Mg4 S2 Se1 Te1 [No. 65], neutral vacant Se site, 32-atom supercell, referenced to the pure elements by DFT-PBE => ΔE$_f$ 3.67 eV
3C-SiC [No. 216], B atom occupying a C lattice site, 1/27 substitution by vdW-DF-C09 (remark: doubtful: it includes the strain energy of another functional's geometry) => substitution energy E$_{sub}$ 2.24 eV
CaF2-type CoSi$_2$ (1 1 1), 18.6 Å thick layer by DFT-PBE => surface energy γ 1.47 J/m²
LiTi2S4 [Fd-3m] by DFT-PBE (remark: doubtful) => density of states within about 0.4 eV of the Fermi energy 0.508 states/eV per atom, spin polarisation in the vicinity of the Fermi level 8.89 %, maximum atom-resolved spin moment 0.070 μ_B
Al1 Cr3 Ga1 Mn1 [No. 99] by DFT-PBEsol => formation energy per atom -0.13 eV/atom
Mg3 S6 Se1 Zn4 [No. 1], neutral vacant Mg site (site 2 of 3), 28-atom supercell, referenced to the pure elements by DFT-PBEsol => ΔE$_f$ 5.69 eV
Br4 Na2 Zn1 [No. 62], neutral vacant Br site (site 1 of 3), 28-atom simulation cell by HSE06@PBE => theoretical widest gap in the density of states around E$_F$ 2.745 eV, theoretical gap between the highest occupied and lowest unoccupied levels 1.229 eV, total spin magnetic moment of the cell 1 μ_B, maximum atom-resolved spin moment 0.285 μ_B
Co2 Si2 Zr1 [No. 139], neutral Co on the Si site, 25-atom supercell, referenced to the pure elements by DFT-PBEsol => ΔE$_f$ 2.21 eV